DFT results

- TaPtSe4 [P2/m], at 0.5 GPa: DFT (LDA) DOS near E$_F$ (about ±0.2 eV) 0.519 states/eV per atom
- tetragonal Pt$_5$Ta$_4$ [No. 139], on the lattice of Ta4Co5: MS-PBEl DOS near E$_F$ (about ±0.2 eV) 0.778 states/eV per atom
- hexagonal Co$_3$Mo [No. 187]: MVS DOS near E$_F$ (about ±0.2 eV) 0.967 states/eV per atom, average v$_F$ 3.322 10⁵ m/s, electron spin polarization in an energy window around E$_F$ -46.35 %, largest local magnetic moment (spin contribution) 1.898 μ_B
- tetragonal AlCu$_3$Ag$_4$ [No. 139], +3.6% uniaxial strain along [001]: vdW-DF3-opt2 DOS near E$_F$ (about ±0.2 eV) 0.287 states/eV per atom
- monoclinic BiNb$_2$N$_6$ [No. 12]: DFT-PBEsol DOS near E$_F$ (about ±0.2 eV) 0.895 states/eV per atom
- orthorhombic Cu$_4$AgPt$_3$ [No. 25], -3% uniaxial strain along [010]: DFT (r2SCAN) DOS near E$_F$ (about ±0.2 eV) 0.446 states/eV per atom, stress along the uniaxial loading direction (positive for tension) -1.772 GPa
- hexagonal Pd$_2$Si [No. 194], on the lattice of Co2Si: SCAN DOS near E$_F$ (about ±0.2 eV) 0.297 states/eV per atom
- tetragonal Co$_2$TiHfGe$_4$ [No. 99]: hybrid DFT (HSE06) DOS near E$_F$ (about ±0.2 eV) 0.294 states/eV per atom, Voigt–Reuss–Hill shear modulus 92.51 GPa, E$_{VRH}$ 228.6 GPa, elastic constant C$_{11}$ 256.7 GPa, elastic constant C$_{12}$ 106.5 GPa, elastic constant C$_{13}$ 89.36 GPa